Calculated properties

At the harmonic transition-state theory on rev-vdW-DF2 level, the surface reaction CH₃CH(CH₃)OH* → CH₃CH(CH₃)O* + H* over Ru(0001) at a chd coverage of 1.9 per nm² (1.59 nm² cell, chd: 1,3-cyclohexadiene) (remark: this method missed its lab check on clean surfaces' barriers; any barrier to entering the layer is left out; may be too fast, as any rise to the separated fragments isn't counted) shows a log10 of the reaction probability per collision from the gas (300 °C, if the layer doesn't block it) of -0.2.
At the harmonic transition-state theory on rev-vdW-DF2 level, the surface reaction HCOOH_ads → HCOO_ads + H_ads on Mo(321) with 6.3 × 10¹⁴ cm⁻² of preadsorbed Br (simulation cell of 1.11 nm² in the surface plane) (remark: this method missed its lab check on clean surfaces' barriers; any barrier to entering the layer is left out) shows a log10 of the reaction probability per collision from the gas (300 °C, if the layer doesn't block it) of 0.0.
According to harmonic transition-state theory on r²SCAN+rVV10//rev-vdW-DF2, the reaction HCHO* → CH₂* + O* on Rh(111) precovered with 1.3 hfac per nm² (1.57 nm² cell, hfac: hexafluoroacetylacetonate) (remark: the same calculation in rev-vdW-DF2 missed its lab check on clean surfaces' barriers; any barrier to entering the layer is left out; the slab's lower magnetic state isn't used) has a log10 of the reaction probability per collision from the gas (300 °C, if the layer doesn't block it) of -1.5.
According to harmonic transition-state theory on rev-vdW-DF2, the reaction chd* → cyclo[CH2CHCHCHCHCH]* + H* on Ir(111) precovered with 1.9 (Cp) per nm² (1.61 nm² cell, chd: 1,3-cyclohexadiene) (remark: this method missed its lab check on clean surfaces' barriers; the layer has a lower arrangement that the search missed; any barrier to entering the layer is left out; may be too fast, as any rise to the separated fragments isn't counted) has a log10 of the reaction probability per collision from the gas (300 °C, if the layer doesn't block it) of 0.0.